Calculated properties

Q: What does HSE06 on r²SCAN geometries give for a Ga atom (bonded to 5 O; 3.89 Å from the defect) at an O vacancy holding one H (charge -1; as H on metal; the missing O was bonded to 2 Ga and 2 Zn; nearest metals Ga at 1.4 Å, Ga at 1.7 Å, Ga at 2.1 Å, Ga at 3.0 Å and Ga at 3.6 Å) in Ga-Zn-O in the amorphous phase (Ga:Zn at. ratio 5:1) (remark: such values missed their lab check; a learned potential made the glass; metals trap two of the electrons, and in HSE06 such forms are almost never as stable as charge +1)?
A: The ⁷¹Ga quadrupolar coupling constant C_Q is 14.0 MHz.

Q: What does r²SCAN with semicore states give for a Ga atom (bonded to 4 O at 1.81 to 1.93 Å) in amorphous In-Ga-Zn-O (In:Ga:Zn = 1:2:1) (defect-free, quenched sample 1) (remark: such values missed their lab check; a learned potential made the glass)?
A: The ⁷¹Ga quadrupolar coupling constant C_Q is 18.0 MHz.

Q: What does HSE06 on r²SCAN geometries give for a Ga atom (bonded to 4 O at 1.79 to 1.91 Å) in amorphous In-Ga-Zn-O (In:Ga:Zn = 1:3:6) (defect-free, quenched sample 4) (remark: such values missed their lab check; a learned potential made the glass)?
A: The ⁷¹Ga quadrupolar coupling constant C_Q is -19.0 MHz.

Q: What does r2SCAN meta-GGA give for a Ga atom (bonded to 4 O at 1.79 to 1.91 Å) in amorphous InGaZnO4 (cooled at 3 K/ps) (defect-free, quenched sample 2) (remark: such values missed their lab check; a learned potential made the glass; the sign means little, as η is near 1)?
A: The ⁷¹Ga quadrupolar coupling constant C_Q is -12.2 MHz and the EFG asymmetry parameter η is 1.